formula & symmetry & method & calculated band gap [eV] & measured \\
\hline
Sc$_2$Se$_3$ & R-3c & hybrid DFT (HSE06) & 2.0 & Sc2Se3 (Fddd): band gap 2.13 eV \\
Mn2Ni3Si3 & Cmcm & DFT (r2SCAN) & 0.0 & - \\
BaBiSbSe$_2$ & P4/nmm & DFT (r2SCAN) & 0.0 & - \\
Rb2SnO2S & Cmcm & hybrid DFT (HSE06) & 3.5 & - \\